Relaxed structures from a DFT study of C on Si's site at the C core of the basal 90° Shockley partial in SiC (P63mc)

They can include metastable forms and reference structures, such as a clean host or a free molecule. Learned potentials proposed many of the starting structures, and made any amorphous part.

The defect in the dipole's cell (C449Si447, charge +2), relaxed in r2SCAN:
896
Lattice="19.5304 -20.1947 -1.4829 17.7455 20.1947 1.5496 0 0 12.3107" pbc="T T T"
C 7.013 -2.965 -0.058
Si 5.328 -2.257 -0.081
C 19.107 -17.97 -0.029
Si 20.901 -17.345 -0.026
C 20.987 -15.452 -0.005
C 15.691 -15.422 -0.012
Si 17.463 -14.799 -0.005
Si 22.776 -14.828 0.002
C 17.5 -12.905 0.015
C 22.817 -12.925 0.025
Si 15.737 -12.273 0.015
Si 21.041 -12.286 0.023
Si 26.393 -12.322 0.044
C 10.429 -10.411 0.027
C 15.735 -10.391 0.033
C 21.052 -10.391 0.04
C 26.402 -10.406 0.05
Si 13.963 -9.775 0.035
Si 19.272 -9.758 0.04
Si 24.62 -9.751 0.048
C 8.648 -7.949 0.013
C 29.972 -7.83 0.049
Si 10.419 -7.359 0.043
C 31.811 -5.319 0.027
Si 6.93 -4.852 -0.016
Si 28.178 -4.577 0.035
C 33.735 -2.812 -0.003
C 28.168 -2.603 0
Si 31.965 -2.15 -0.021
C 13.938 -7.891 0.054
C 19.248 -7.861 0.058
C 24.615 -7.835 0.062
Si 15.695 -7.254 0.06
Si 21.022 -7.23 0.063
Si 26.399 -7.18 0.064
C 10.41 -5.502 0.073
C 15.637 -5.363 0.082
C 20.965 -5.338 0.083
C 26.382 -5.259 0.078
Si 12.137 -4.818 0.079
Si 17.39 -4.724 0.084
Si 22.736 -4.693 0.091
C 12.082 -2.922 0.108
C 17.27 -2.829 0.104
C 22.617 -2.799 0.12
Si 15.482 -2.213 0.107
Si 20.792 -2.186 0.111
Si 26.224 -2.076 0.129
C 15.268 -0.324 0.122
C 20.573 -0.302 0.129
Si 13.488 0.328 0.118
Si 18.772 0.327 0.115
Si 10.342 -2.387 0.201
Si 24.047 0.369 0.189
C 25.841 -0.22 0.297
C 9.971 -0.537 0.82
C 8.409 -0.516 1.201
C 29.621 -0.195 1.303
C 2.945 -0.321 1.428
Si 4.768 0.291 1.387
C 10.96 0.337 1.381
Si 31.411 0.387 1.426
C 4.951 2.176 1.444
Si 6.785 2.758 1.448
Si 18.245 -17.331 1.512
C 23.663 -15.477 1.536
C 18.33 -15.44 1.531
Si 14.834 -14.775 1.53
Si 20.11 -14.811 1.536
Si 7.763 -7.36 1.545
C 7.775 -5.499 1.532
C 4.434 -2.878 1.465
C 30.998 -2.76 1.531
Si 7.885 -2.389 1.465
Si 2.707 -2.217 1.464
Si 34.667 -2.185 1.529
Si 29.207 -2.051 1.499
C 34.883 -0.291 1.493
Si 36.684 0.334 1.507
C 31.588 2.276 1.499
Si 33.361 2.883 1.514
Si 28.168 3.022 1.524
C 6.832 4.658 1.498
C 28.181 4.871 1.541
Si 29.95 5.453 1.54
C 8.643 7.198 1.549
C 12.207 9.773 1.546
Si 10.43 10.435 1.54
Si 15.777 10.409 1.549
C 15.799 12.31 1.53
C 21.099 12.285 1.539
Si 17.582 12.932 1.53
Si 22.869 12.885 1.543
Si 12.24 12.974 1.527
C 17.642 14.825 1.511
C 22.908 14.767 1.524
Si 14.096 15.485 1.505
Si 19.43 15.45 1.51
C 19.554 17.349 1.483
Si 17.807 17.995 1.479
C 25.492 -12.956 1.575
C 14.858 -12.89 1.551
C 20.152 -12.913 1.557
Si 13.093 -12.27 1.552
Si 18.383 -12.281 1.557
Si 23.713 -12.297 1.568
C 13.088 -10.4 1.569
C 18.388 -10.391 1.575
C 23.727 -10.394 1.583
Si 11.313 -9.806 1.569
Si 16.613 -9.761 1.576
Si 21.942 -9.755 1.582
Si 27.292 -9.752 1.592
C 11.3 -7.938 1.583
C 16.585 -7.868 1.594
C 21.927 -7.851 1.599
C 27.296 -7.825 1.599
Si 13.05 -7.292 1.594
Si 18.351 -7.24 1.599
Si 23.707 -7.211 1.604
Si 29.078 -7.173 1.587
C 13.008 -5.407 1.618
C 18.289 -5.35 1.619
C 23.663 -5.312 1.623
C 29.091 -5.239 1.575
Si 9.533 -4.934 1.611
Si 14.739 -4.736 1.619
Si 20.051 -4.712 1.625
Si 30.922 -4.661 1.563
Si 25.444 -4.647 1.628
C 14.614 -2.825 1.641
C 19.927 -2.818 1.647
Si 12.821 -2.215 1.64
Si 18.121 -2.197 1.644
C 12.424 -0.253 1.603
C 10.617 1.868 1.582
C 15.944 2.211 1.63
C 21.251 2.231 1.637
C 26.432 2.39 1.635
Si 12.351 2.763 1.616
Si 17.713 2.844 1.626
Si 22.991 2.877 1.64
C 12.24 4.654 1.584
C 17.621 4.73 1.602
C 22.924 4.762 1.607
Si 8.637 5.266 1.551
Si 14.033 5.333 1.589
Si 19.387 5.368 1.601
Si 24.667 5.431 1.595
C 13.993 7.236 1.571
C 19.342 7.26 1.581
C 24.645 7.303 1.579
C 29.956 7.324 1.56
Si 12.207 7.863 1.562
Si 17.564 7.884 1.575
Si 22.871 7.894 1.579
Si 28.182 7.922 1.564
C 17.551 9.773 1.556
C 22.857 9.768 1.565
Si 21.089 10.396 1.558
Si 26.398 10.379 1.569
C 9.54 -3.096 1.675
C 25.349 -2.747 1.665
Si 23.485 -2.157 1.663
C 17.91 -0.311 1.655
C 23.217 -0.279 1.714
Si 16.105 0.321 1.658
Si 21.419 0.339 1.673
Si 26.624 0.544 1.879
Si 7.48 0.202 2.784
Si 28.833 0.549 2.806
C 5.63 -0.374 2.91
C 19.107 -17.97 3.048
C 7 -2.993 3.005
Si 5.316 -2.27 2.995
C 32.238 -0.263 2.979
Si 2.073 0.321 2.971
Si 34.036 0.35 3.026
C 7.705 2.071 2.987
C 2.247 2.21 2.991
C 29.01 2.396 3.042
Si 4.056 2.825 2.988
Si 30.769 2.945 3.045
Si 5.933 5.327 3.035
C 14.974 14.84 3.048
Si 16.774 15.465 3.046
C 16.895 17.363 3.022
Si 20.902 -17.345 3.051
C 20.987 -15.453 3.072
C 15.691 -15.423 3.065
Si 17.463 -14.8 3.072
Si 22.777 -14.827 3.078
C 17.5 -12.905 3.092
C 22.817 -12.925 3.101
Si 15.737 -12.273 3.093
Si 21.042 -12.286 3.1
Si 26.394 -12.324 3.119
C 10.429 -10.411 3.105
C 15.735 -10.391 3.11
C 21.052 -10.391 3.117
C 26.402 -10.407 3.127
Si 13.962 -9.775 3.111
Si 19.272 -9.758 3.117
Si 24.62 -9.752 3.125
C 8.646 -7.948 3.091
C 13.937 -7.89 3.129
C 19.248 -7.861 3.135
C 24.616 -7.835 3.14
C 29.972 -7.83 3.127
Si 10.419 -7.36 3.122
Si 15.693 -7.251 3.133
Si 21.022 -7.23 3.14
Si 26.399 -7.18 3.141
C 10.406 -5.5 3.149
C 31.811 -5.319 3.105
Si 6.924 -4.873 3.054
Si 28.178 -4.577 3.112
C 33.735 -2.812 3.074
C 28.168 -2.603 3.078
Si 31.966 -2.15 3.056
C 34.208 2.24 3.051
Si 9.578 2.601 3.102
C 9.555 4.558 3.082
C 14.94 4.713 3.136
C 20.279 4.739 3.145
C 25.548 4.833 3.135
C 30.814 4.819 3.073
Si 11.33 5.285 3.115
Si 16.719 5.359 3.135
Si 22.035 5.382 3.142
Si 27.303 5.467 3.091
C 11.314 7.205 3.1
C 16.674 7.254 3.115
C 21.998 7.269 3.121
C 27.297 7.33 3.101
Si 9.536 7.857 3.086
Si 14.888 7.875 3.108
Si 20.223 7.884 3.117
Si 25.522 7.912 3.114
C 9.538 9.778 3.078
C 14.882 9.771 3.089
C 20.208 9.768 3.099
C 25.511 9.776 3.109
Si 13.105 10.416 3.083
Si 18.439 10.404 3.092
Si 23.737 10.383 3.102
C 13.125 12.326 3.068
C 18.456 12.3 3.072
C 23.737 12.259 3.086
Si 14.918 12.945 3.066
Si 20.231 12.916 3.073
C 20.286 14.806 3.054
Si 22.062 15.416 3.053
C 15.633 -5.36 3.153
C 20.964 -5.338 3.16
C 26.382 -5.259 3.155
Si 12.126 -4.8 3.154
Si 17.385 -4.721 3.159
Si 22.736 -4.693 3.168
C 12.037 -2.876 3.189
C 17.256 -2.825 3.176
C 22.616 -2.799 3.197
Si 10.255 -2.418 3.237
Si 15.458 -2.207 3.18
Si 20.79 -2.185 3.188
Si 26.224 -2.076 3.207
C 15.183 -0.322 3.177
C 20.57 -0.302 3.206
Si 13.344 0.321 3.202
Si 18.767 0.327 3.191
C 13.251 2.192 3.178
C 18.608 2.218 3.169
C 23.869 2.26 3.185
Si 15.035 2.829 3.166
Si 20.363 2.853 3.171
Si 25.573 2.971 3.172
Si 24.048 0.369 3.267
C 25.842 -0.22 3.375
C 9.585 -0.73 3.943
C 8.198 -0.618 4.335
C 29.622 -0.195 4.38
C 4.433 -2.881 4.548
Si 2.704 -2.219 4.543
C 2.933 -0.323 4.504
Si 4.749 0.29 4.474
Si 31.412 0.386 4.504
C 4.946 2.176 4.519
Si 6.778 2.766 4.53
C 18.011 19.891 4.528
Si 18.246 -17.332 4.589
C 23.663 -15.475 4.613
C 18.331 -15.44 4.608
Si 14.834 -14.775 4.607
Si 20.111 -14.811 4.614
C 14.858 -12.89 4.628
C 20.153 -12.913 4.635
Si 13.093 -12.27 4.63
Si 18.383 -12.281 4.635
Si 23.713 -12.296 4.645
C 13.088 -10.4 4.646
Si 11.314 -9.806 4.647
Si 7.763 -7.36 4.626
C 7.772 -5.494 4.615
Si 30.923 -4.661 4.641
C 30.998 -2.76 4.608
Si 7.811 -2.476 4.572
Si 34.667 -2.185 4.607
Si 29.208 -2.051 4.577
C 34.882 -0.291 4.57
Si 36.683 0.334 4.585
C 31.588 2.276 4.577
Si 33.361 2.883 4.592
Si 28.168 3.022 4.602
C 6.829 4.664 4.57
C 28.181 4.871 4.619
Si 8.639 5.258 4.618
Si 29.95 5.453 4.617
C 8.645 7.194 4.619
C 13.994 7.239 4.649
C 29.956 7.324 4.638
Si 12.207 7.862 4.638
Si 28.181 7.922 4.642
C 12.206 9.773 4.623
C 17.551 9.772 4.633
C 22.856 9.767 4.643
Si 10.429 10.435 4.617
Si 15.777 10.408 4.626
Si 21.088 10.394 4.636
Si 26.397 10.378 4.648
C 15.798 12.309 4.607
C 21.097 12.282 4.617
Si 17.581 12.931 4.607
Si 22.866 12.879 4.621
Si 12.24 12.974 4.604
C 17.642 14.824 4.589
C 22.902 14.759 4.601
Si 19.429 15.449 4.587
Si 14.096 15.485 4.583
C 19.554 17.348 4.559
Si 17.807 17.995 4.556
C 25.493 -12.952 4.652
C 18.388 -10.391 4.652
C 23.726 -10.393 4.66
Si 16.613 -9.761 4.652
Si 21.942 -9.755 4.66
Si 27.291 -9.751 4.669
C 11.299 -7.939 4.66
C 16.584 -7.867 4.669
C 21.927 -7.851 4.676
C 27.295 -7.824 4.676
Si 13.049 -7.291 4.667
Si 18.35 -7.24 4.675
Si 23.706 -7.211 4.681
Si 29.078 -7.173 4.665
C 13.007 -5.405 4.688
C 18.288 -5.349 4.693
C 23.663 -5.312 4.7
C 29.091 -5.239 4.653
Si 9.54 -4.941 4.697
Si 14.745 -4.744 4.697
Si 20.05 -4.712 4.701
Si 25.444 -4.647 4.705
C 14.628 -2.846 4.719
C 19.923 -2.818 4.721
C 25.349 -2.747 4.742
Si 12.848 -2.25 4.742
Si 18.115 -2.198 4.716
Si 23.485 -2.157 4.74
C 17.893 -0.312 4.72
Si 16.076 0.315 4.72
Si 21.419 0.339 4.748
C 10.51 2.081 4.71
C 15.938 2.206 4.706
C 21.252 2.23 4.714
C 26.433 2.39 4.713
Si 12.318 2.787 4.706
Si 17.708 2.84 4.703
Si 22.991 2.877 4.717
C 12.24 4.673 4.669
C 17.617 4.727 4.679
C 22.924 4.762 4.685
Si 14.03 5.338 4.669
Si 19.385 5.367 4.679
Si 24.667 5.431 4.672
C 19.341 7.259 4.658
C 24.645 7.303 4.656
Si 17.562 7.882 4.652
Si 22.871 7.893 4.657
C 9.523 -3.095 4.782
C 12.524 -0.367 4.787
C 23.217 -0.279 4.791
Si 10.708 0.233 5.018
Si 26.624 0.544 4.957
Si 7.409 0.222 5.903
Si 28.834 0.549 5.884
C 5.591 -0.366 6.003
C 19.107 -17.97 6.127
Si 20.902 -17.345 6.13
C 20.988 -15.452 6.15
C 15.691 -15.423 6.143
Si 17.464 -14.8 6.15
C 6.975 -3.01 6.122
Si 5.304 -2.266 6.089
Si 31.966 -2.15 6.134
C 32.239 -0.263 6.057
Si 2.069 0.32 6.053
Si 34.037 0.35 6.104
C 7.676 2.102 6.066
C 2.246 2.21 6.069
C 34.208 2.24 6.129
C 29.01 2.396 6.119
Si 4.054 2.827 6.067
Si 30.769 2.945 6.123
Si 5.933 5.332 6.113
C 13.125 12.326 6.145
Si 14.918 12.945 6.143
C 14.974 14.84 6.125
C 20.284 14.805 6.132
Si 22.061 15.412 6.134
Si 16.774 15.465 6.123
C 16.895 17.363 6.1
Si 22.777 -14.827 6.157
C 17.5 -12.905 6.17
C 22.818 -12.924 6.179
Si 15.737 -12.273 6.17
Si 21.042 -12.286 6.177
Si 26.39 -12.315 6.199
C 10.429 -10.411 6.183
C 15.735 -10.391 6.187
C 21.052 -10.391 6.194
C 26.4 -10.401 6.205
Si 13.962 -9.775 6.188
Si 19.272 -9.758 6.194
Si 24.619 -9.749 6.203
C 8.646 -7.95 6.17
C 13.936 -7.89 6.204
C 19.247 -7.86 6.211
C 24.615 -7.833 6.218
C 29.971 -7.83 6.204
Si 10.419 -7.363 6.202
Si 15.694 -7.255 6.211
Si 21.021 -7.23 6.217
Si 26.398 -7.179 6.219
C 10.41 -5.508 6.232
C 15.637 -5.367 6.231
C 20.964 -5.338 6.236
C 26.382 -5.259 6.233
C 31.811 -5.319 6.183
Si 6.915 -4.88 6.15
Si 12.136 -4.818 6.239
Si 17.389 -4.725 6.236
Si 22.735 -4.693 6.245
Si 28.178 -4.577 6.19
C 33.736 -2.812 6.152
C 28.168 -2.603 6.155
C 18.607 2.217 6.244
Si 9.534 2.697 6.213
Si 15.029 2.826 6.24
Si 20.363 2.852 6.247
Si 25.573 2.971 6.25
C 9.533 4.616 6.186
C 14.94 4.713 6.213
C 20.279 4.738 6.222
C 25.548 4.833 6.212
C 30.814 4.819 6.151
Si 11.326 5.301 6.199
Si 16.718 5.358 6.213
Si 22.035 5.382 6.219
Si 27.303 5.467 6.168
C 11.314 7.216 6.18
C 16.674 7.254 6.193
C 21.998 7.268 6.199
C 27.297 7.33 6.179
Si 9.533 7.859 6.163
Si 14.889 7.877 6.186
Si 20.222 7.883 6.194
Si 25.522 7.912 6.192
C 9.536 9.78 6.155
C 14.883 9.773 6.167
C 20.207 9.767 6.177
C 25.511 9.775 6.187
Si 13.105 10.417 6.16
Si 18.438 10.404 6.169
Si 23.737 10.382 6.18
C 18.455 12.299 6.15
C 23.736 12.258 6.165
Si 20.229 12.914 6.152
C 12.072 -2.925 6.276
C 17.266 -2.83 6.254
C 22.616 -2.799 6.273
Si 10.311 -2.421 6.343
Si 15.474 -2.216 6.259
Si 20.789 -2.186 6.263
Si 26.224 -2.076 6.284
C 15.234 -0.329 6.274
C 20.568 -0.302 6.278
Si 13.419 0.289 6.311
Si 18.764 0.325 6.26
Si 24.048 0.369 6.344
C 13.245 2.175 6.251
C 23.869 2.26 6.262
C 25.841 -0.22 6.452
C 9.87 -0.587 6.664
C 8.331 -0.578 7.271
C 29.622 -0.195 7.458
C 4.424 -2.88 7.633
Si 7.88 -2.41 7.626
Si 2.7 -2.216 7.626
C 2.924 -0.32 7.59
C 34.883 -0.291 7.649
Si 4.736 0.295 7.558
Si 31.412 0.387 7.581
C 4.938 2.182 7.603
Si 6.768 2.776 7.61
C 19.552 17.348 7.639
Si 17.806 17.995 7.634
C 18.009 19.891 7.607
Si 18.246 -17.332 7.667
C 23.661 -15.474 7.695
C 18.331 -15.44 7.686
Si 14.834 -14.775 7.685
Si 20.111 -14.811 7.692
C 14.858 -12.89 7.706
C 20.153 -12.913 7.712
C 25.492 -12.949 7.733
Si 13.093 -12.269 7.707
Si 18.383 -12.281 7.712
Si 23.713 -12.295 7.724
C 13.088 -10.4 7.724
C 18.388 -10.391 7.73
C 23.726 -10.392 7.738
Si 11.313 -9.806 7.726
Si 16.613 -9.762 7.73
Si 21.941 -9.754 7.737
Si 27.291 -9.749 7.748
C 11.3 -7.939 7.741
C 16.585 -7.87 7.747
Si 7.763 -7.359 7.705
Si 13.053 -7.297 7.748
Si 29.078 -7.172 7.743
C 7.776 -5.499 7.696
C 29.091 -5.238 7.731
Si 30.923 -4.661 7.718
C 30.998 -2.76 7.686
Si 34.667 -2.185 7.685
Si 29.207 -2.051 7.655
Si 36.684 0.334 7.665
C 31.588 2.276 7.654
Si 33.361 2.883 7.669
Si 28.168 3.021 7.68
C 6.823 4.675 7.654
C 12.243 4.676 7.745
C 28.181 4.871 7.696
Si 8.627 5.29 7.708
Si 14.031 5.341 7.746
Si 24.667 5.431 7.75
Si 29.95 5.453 7.695
C 8.639 7.213 7.704
C 13.995 7.242 7.727
C 19.342 7.259 7.736
C 24.645 7.302 7.734
C 29.956 7.324 7.715
Si 12.208 7.868 7.717
Si 17.563 7.883 7.729
Si 22.871 7.893 7.735
Si 28.182 7.922 7.72
C 12.207 9.776 7.701
C 17.551 9.772 7.711
C 22.856 9.767 7.721
Si 10.429 10.436 7.694
Si 15.777 10.41 7.703
Si 21.087 10.393 7.713
Si 26.397 10.378 7.726
C 15.798 12.31 7.685
C 21.094 12.28 7.695
Si 17.581 12.931 7.685
Si 22.863 12.876 7.7
Si 12.24 12.974 7.682
C 17.641 14.824 7.667
C 22.896 14.753 7.682
Si 19.428 15.449 7.666
Si 14.096 15.485 7.66
C 21.926 -7.851 7.754
C 27.295 -7.823 7.755
Si 18.351 -7.241 7.753
Si 23.706 -7.21 7.759
C 13.015 -5.417 7.772
C 18.29 -5.351 7.771
C 23.662 -5.311 7.778
Si 9.537 -4.927 7.774
Si 14.752 -4.751 7.776
Si 20.052 -4.713 7.779
Si 25.444 -4.647 7.783
C 14.647 -2.854 7.8
C 19.929 -2.819 7.799
C 25.348 -2.747 7.819
Si 12.871 -2.261 7.821
Si 18.125 -2.2 7.794
Si 23.485 -2.157 7.817
C 17.917 -0.314 7.801
Si 16.115 0.315 7.801
Si 21.417 0.339 7.824
C 10.518 2.087 7.792
C 15.944 2.206 7.78
C 21.251 2.23 7.79
C 26.432 2.39 7.791
Si 12.316 2.784 7.781
Si 17.712 2.842 7.778
Si 22.991 2.877 7.794
C 17.62 4.729 7.756
C 22.924 4.761 7.762
Si 19.387 5.367 7.756
C 9.551 -3.092 7.851
C 12.58 -0.372 7.886
C 23.216 -0.279 7.867
Si 26.624 0.544 8.034
Si 10.729 0.203 8.055
Si 7.482 0.213 8.946
Si 28.833 0.549 8.962
C 5.628 -0.362 9.058
C 32.239 -0.263 9.134
Si 2.07 0.322 9.135
C 7.693 2.103 9.133
Si 4.053 2.828 9.148
C 19.106 -17.969 9.206
Si 20.901 -17.344 9.209
C 20.987 -15.452 9.229
C 15.691 -15.422 9.221
Si 17.463 -14.8 9.227
Si 22.776 -14.826 9.236
C 17.5 -12.905 9.248
Si 15.737 -12.274 9.248
C 8.647 -7.948 9.249
Si 6.929 -4.857 9.219
C 7.01 -2.976 9.178
C 33.735 -2.812 9.23
C 28.168 -2.603 9.233
Si 5.325 -2.258 9.154
Si 31.966 -2.15 9.212
Si 34.036 0.35 9.182
C 2.245 2.212 9.15
C 34.208 2.24 9.207
C 29.01 2.396 9.197
Si 30.769 2.944 9.201
C 30.814 4.819 9.229
Si 5.93 5.334 9.194
Si 27.303 5.467 9.246
Si 9.533 7.865 9.245
C 9.537 9.783 9.235
C 14.883 9.774 9.245
Si 13.105 10.418 9.238
Si 18.438 10.404 9.247
C 13.125 12.327 9.224
C 18.455 12.3 9.228
C 23.737 12.258 9.243
Si 14.918 12.945 9.221
Si 20.229 12.915 9.23
C 14.974 14.841 9.203
C 20.283 14.806 9.211
Si 22.059 15.414 9.214
Si 16.774 15.465 9.202
C 16.895 17.363 9.178
C 22.817 -12.924 9.258
Si 21.041 -12.286 9.256
Si 26.391 -12.318 9.279
C 10.429 -10.412 9.261
C 15.736 -10.392 9.266
C 21.052 -10.391 9.272
C 26.4 -10.403 9.284
Si 13.964 -9.777 9.267
Si 19.272 -9.758 9.273
Si 24.619 -9.75 9.281
C 13.939 -7.894 9.284
C 19.247 -7.861 9.29
C 24.615 -7.834 9.295
C 29.972 -7.829 9.283
Si 10.418 -7.355 9.282
Si 15.696 -7.257 9.29
Si 21.021 -7.23 9.296
Si 26.398 -7.179 9.297
C 10.409 -5.497 9.313
C 15.642 -5.37 9.311
C 20.964 -5.338 9.315
C 26.382 -5.259 9.311
C 31.811 -5.318 9.261
Si 12.139 -4.82 9.315
Si 17.393 -4.726 9.315
Si 22.736 -4.693 9.323
Si 28.178 -4.577 9.268
C 17.277 -2.832 9.334
Si 15.491 -2.218 9.337
Si 20.792 -2.187 9.342
Si 18.774 0.325 9.342
C 13.263 2.18 9.324
C 18.611 2.217 9.321
C 23.868 2.26 9.34
Si 9.546 2.706 9.274
Si 15.041 2.832 9.314
Si 20.365 2.853 9.324
Si 25.572 2.97 9.327
C 9.536 4.624 9.264
C 14.945 4.717 9.289
C 20.28 4.739 9.299
C 25.548 4.833 9.29
Si 11.328 5.308 9.273
Si 16.722 5.361 9.29
Si 22.036 5.382 9.297
C 11.314 7.221 9.257
C 16.676 7.256 9.271
C 21.998 7.269 9.277
C 27.297 7.329 9.257
Si 14.891 7.879 9.262
Si 20.223 7.884 9.272
Si 25.522 7.912 9.27
C 20.207 9.768 9.255
C 25.512 9.775 9.266
Si 23.737 10.382 9.258
C 12.085 -2.928 9.354
C 22.617 -2.799 9.352
Si 10.327 -2.416 9.41
Si 26.223 -2.076 9.362
C 15.274 -0.329 9.351
C 20.574 -0.303 9.359
Si 13.477 0.295 9.368
Si 24.046 0.369 9.422
C 25.84 -0.22 9.529
C 9.908 -0.581 9.736
C 8.343 -0.549 10.373
C 29.621 -0.195 10.536
Si 4.772 0.292 10.629
Si 18.245 -17.331 10.745
C 4.437 -2.875 10.703
Si 7.887 -2.386 10.7
Si 2.709 -2.215 10.7
Si 29.207 -2.051 10.732
C 2.946 -0.319 10.665
C 34.882 -0.291 10.727
Si 36.683 0.334 10.743
Si 31.412 0.387 10.659
C 4.948 2.179 10.679
C 31.588 2.276 10.732
Si 6.78 2.767 10.682
Si 33.361 2.883 10.747
C 6.828 4.668 10.731
C 17.641 14.825 10.745
Si 19.428 15.45 10.745
Si 14.096 15.485 10.738
C 19.551 17.349 10.72
Si 17.805 17.995 10.714
C 18.009 19.891 10.689
C 23.663 -15.476 10.772
C 18.33 -15.44 10.764
Si 14.834 -14.775 10.763
Si 20.11 -14.811 10.77
C 25.492 -12.955 10.811
C 14.858 -12.89 10.784
C 20.152 -12.912 10.79
Si 13.093 -12.27 10.785
Si 18.383 -12.281 10.79
Si 23.713 -12.297 10.802
C 13.088 -10.4 10.802
C 18.388 -10.391 10.808
C 23.726 -10.393 10.816
Si 11.314 -9.806 10.802
Si 16.613 -9.762 10.809
Si 21.942 -9.755 10.815
Si 27.292 -9.751 10.825
C 11.301 -7.94 10.817
C 16.585 -7.869 10.828
C 21.926 -7.851 10.832
C 27.295 -7.824 10.832
Si 7.766 -7.349 10.781
Si 13.054 -7.297 10.826
Si 18.351 -7.241 10.832
Si 23.706 -7.211 10.837
Si 29.078 -7.172 10.821
C 7.781 -5.483 10.771
C 29.091 -5.239 10.808
Si 30.922 -4.66 10.796
C 30.998 -2.76 10.764
Si 34.666 -2.185 10.763
Si 28.168 3.021 10.757
C 12.251 4.687 10.818
C 17.623 4.731 10.834
C 22.924 4.761 10.84
C 28.181 4.871 10.774
Si 8.631 5.279 10.788
Si 14.038 5.347 10.822
Si 19.389 5.369 10.834
Si 24.667 5.431 10.828
Si 29.95 5.453 10.773
C 8.642 7.207 10.785
C 13.998 7.245 10.803
C 19.343 7.26 10.814
C 24.645 7.302 10.812
C 29.956 7.324 10.793
Si 12.209 7.868 10.795
Si 17.564 7.885 10.807
Si 22.871 7.894 10.813
Si 28.181 7.922 10.797
C 12.207 9.776 10.78
C 17.551 9.773 10.789
C 22.857 9.768 10.799
Si 10.429 10.437 10.774
Si 15.777 10.41 10.782
Si 21.089 10.396 10.791
Si 26.398 10.379 10.804
C 15.798 12.31 10.764
C 21.098 12.284 10.773
Si 17.581 12.932 10.763
Si 22.868 12.883 10.777
Si 12.24 12.974 10.76
C 22.906 14.764 10.758
C 13.017 -5.416 10.85
C 18.291 -5.351 10.852
C 23.663 -5.312 10.856
Si 9.541 -4.906 10.857
Si 14.755 -4.752 10.853
Si 20.053 -4.713 10.858
Si 25.444 -4.647 10.861
C 9.561 -3.055 10.94
C 14.656 -2.854 10.876
C 19.93 -2.819 10.88
C 25.349 -2.747 10.898
Si 12.887 -2.266 10.888
Si 18.127 -2.2 10.876
Si 23.485 -2.157 10.896
C 12.646 -0.368 10.937
C 17.924 -0.313 10.884
C 23.216 -0.279 10.947
Si 16.128 0.319 10.883
Si 21.419 0.339 10.905
C 10.551 2.094 10.855
C 15.954 2.209 10.857
C 21.251 2.23 10.869
C 26.432 2.39 10.868
Si 12.348 2.808 10.85
Si 17.718 2.845 10.856
Si 22.991 2.877 10.872
Si 10.881 0.253 10.998
Si 26.623 0.544 11.112
Si 7.532 0.206 12.034
Si 28.833 0.549 12.039
C 5.66 -0.365 12.144
C 32.238 -0.263 12.212
Si 2.077 0.322 12.207
C 7.706 2.095 12.21
C 2.248 2.211 12.226
Si 4.057 2.826 12.222
Si 34.035 0.35 12.259
C 34.207 2.24 12.285
C 29.01 2.396 12.275
Si 9.561 2.666 12.348
Si 30.769 2.944 12.278
C 9.548 4.594 12.346
C 30.814 4.819 12.306
Si 5.933 5.327 12.271
Si 27.303 5.467 12.324
C 11.315 7.213 12.335
C 16.677 7.258 12.349
C 27.297 7.329 12.334
Si 9.535 7.861 12.323
Si 14.89 7.877 12.341
Si 25.521 7.912 12.347
C 9.538 9.781 12.313
C 14.883 9.773 12.324
C 20.208 9.769 12.333
C 25.511 9.775 12.343
Si 13.106 10.417 12.317
Si 18.439 10.405 12.325
Si 23.738 10.385 12.336
C 13.125 12.327 12.302
C 18.456 12.301 12.306
C 23.74 12.263 12.32
Si 14.918 12.945 12.299
Si 20.231 12.917 12.307
C 14.974 14.841 12.281
C 20.287 14.808 12.288
Si 22.064 15.419 12.288
Si 16.774 15.465 12.28
C 16.894 17.363 12.257
C 13.285 2.197 12.387
C 18.609 2.218 12.402
C 23.868 2.26 12.418
Si 15.055 2.842 12.389
Si 20.364 2.854 12.403
Si 25.573 2.971 12.405
C 14.95 4.722 12.366
C 20.28 4.739 12.378
C 25.548 4.833 12.368
Si 11.332 5.297 12.352
Si 16.725 5.365 12.368
Si 22.036 5.383 12.375
C 21.998 7.269 12.355
Si 20.223 7.885 12.35
C 18.014 19.891 13.764
